DFT results

GaZn₃Hf₂ (Pmm2)
functional: DFT-HSE06
D(E) averaged from about 0.2 eV below to about 0.2 eV above E_F: 0.313 states/eV per atom

AlGaInP₃ (P3m1)
functional: DFT-HSE06
calculated E_gap: 2.01 eV

AgH4MoNSe4 (I-4), on the lattice of AgH4MoNS4
functional: rMGGAC
calculated minimum direct energy gap: 1.453 eV

Al₅PdY (P4/mmm), lattice fixed to that of YNiAl₅
functional: DFT-r2SCAN
phonon-limited in-plane resistivity ρ_ab at 300 K: 7.616 μΩ-cm
ρ_ph(300 K) along c: 17.96 μΩ-cm
e-ph coupling constant: 0.243
300 K electron mean free path: 18.10 nm

NiCo₂FeB₂ (Fmm2)
functional: rMS-RPBEl
calculated E_gap: 0.00 eV

Pt₅Fe (Cmmm)
functional: DFT-r2SCAN
remark: without LO-TO splitting
highest optical phonon frequency at Γ: 200 1/cm

Li2Ca2SbBi (P-6m2)
functional: DFT-HSE06
V/N: 25.4 Å3/atom

CdMgS₂ (R3m), (0001) in-plane biaxial strain of -1.5%
functional: GLLB-SC
calculated E_gap: 3.58 eV

MgTa2Sn (P4/mmm), on the lattice of MgZr2Sn
functional: SCAN
D(E) averaged from about 0.2 eV below to about 0.2 eV above E_F: 0.506 states/eV per atom
avg. Fermi velocity v_F: 4.462 10⁵ m/s

Ru₃W₅ (P-4m2)
functional: PET-MAD-S 1.6 (machine-learned potential)
Hill-averaged shear modulus G_H: 104.4 GPa
modulus of elasticity (Hill average): 279.9 GPa
elastic constant C11: 510.1 GPa
elastic constant C12: 180.4 GPa
elastic constant C13: 172.5 GPa
elastic constant C33: 565.4 GPa

AuCuF6 (R-3)
functional: DFT-r2SCAN
V/N: 14.0 Å3/atom

Ga₃InN₄ (R3m), strained +0.75% in shear between [1-100] and [11-20]
functional: DFT-PBEsol
energy relative to the unstrained structure: 0.213 meV atom⁻¹
shear stress: 0.735 GPa

rhombohedral Sb2Te3 (R-3m), -0.8% uniaxial strain along [1-100]
functional: SCAN+rVV10
energy relative to the unstrained structure: 0.359 meV atom⁻¹
uniaxial stress (+ tensile, − compressive): -0.437 GPa

TiWPtAl3 (Amm2)
functional: DFT-PBEsol
V/N: 14.9 Å3/atom

Pt₂TiSe₄Te₂ (P-3m1), uniaxial [11-20] strain of +2%
functional: rVV10
D(E) averaged from about 0.2 eV below to about 0.2 eV above E_F: 0.407 states/eV per atom
spin polarisation in the vicinity of the Fermi level: 54.67 %
largest single-site spin moment (m_max): 0.330 μB
energy relative to the unstrained structure: 2.673 meV atom⁻¹
uniaxial stress (+ tensile, − compressive): 1.781 GPa

Sc₂C (P6₃/mmc)
functional: DFT (LDA)
D(E) averaged from about 0.2 eV below to about 0.2 eV above E_F: 0.944 states/eV per atom
energy relative to the R-3m phase: 44.44 meV atom⁻¹

MoTiCN (R-3m)
functional: HISS+SOC
D(E) averaged from about 0.2 eV below to about 0.2 eV above E_F: 0.361 states/eV per atom

SnInRu₂ (P4/mmm)
functional: PET-OMAD-S (machine-learned potential)
B_0: 175 GPa

antifluorite Mg₂C, (110) in-plane biaxial strain of +1.5%
functional: DFT-r2SCAN
V/N: 13.6 Å3/atom

Rb4MgP2 (R-3m)
functional: DFT-r2SCAN
effective mass of electrons: 0.25 mₑ

Al₂SrP₂ (P6₃/mmc)
functional: DFT-HSE06
calculated minimum direct energy gap: 2.015 eV

Nb₄CN (P-3m1)
functional: DFT-HSE06
E_form: -0.81 eV atom⁻¹

Zn₄Se₃Te (I-42m)
functional: r2SCAN+D4
V/N: 23.8 Å3/atom

Al₂Sc₆O (Fm-3m)
functional: DFT-HSE06
ν (Hill average): 0.244
longitudinal wave speed c_L in a polycrystal: 6.837 km/s
isotropic aggregate V_S: 3.976 km/s
Debye temperature (elastic): 490.8 K

AuNiTe (F-43m)
functional: DFT-PBEsol
D(E) averaged from about 0.2 eV below to about 0.2 eV above E_F: 0.504 states/eV per atom
avg. Fermi velocity v_F: 6.379 10⁵ m/s
Hill-averaged shear modulus G_H: 11.44 GPa
modulus of elasticity (Hill average): 33.28 GPa
elastic constant C11: 141.8 GPa
elastic constant C12: 109.2 GPa

rock-salt TaC (Fm-3m), -1.5% biaxial strain in the (110) plane
functional: DFT-r2SCAN
calculated E_gap: 0.00 eV

post-perovskite MgGeO₃, (100) in-plane biaxial strain of +0.5%
functional: CHGNet 0.3.0 (machine-learned potential)
energy relative to the unstrained structure: 0.500 meV atom⁻¹
mean in-plane stress (negative in compression): 1.623 GPa

Sc2GeTe (P63/mmc)
functional: DFT-r2SCAN
length of lattice vector a: 4.019 Å
cell length c: 13.38 Å
crystal density: 5.146 g/cc
average nearest-neighbor distance ⟨d_NN⟩: 2.800 Å

SnMn₄Sr₄Ge₃ (I4mm)
functional: DFT-HSE06
remark: not the ground state; doubtful
V/N: 26.4 Å3/atom

YLi₂O₆I (R-3), 12 GPa
functional: mBEEF
V/N: 10.6 Å3/atom

Pb₂Zn₂CaBa (P-3m1)
functional: DFT (LDA)
D(E) averaged from about 0.2 eV below to about 0.2 eV above E_F: 0.212 states/eV per atom

NiCoTi (Imma)
functional: DFT-r2SCAN
remark: doubtful
crystal density: 7.419 g/cc
average nearest-neighbor distance ⟨d_NN⟩: 2.467 Å
mean bond length at the Co site for 6-fold coordination: 2.349 Å
mean bond length at the Ni site for 6-fold coordination: 2.366 Å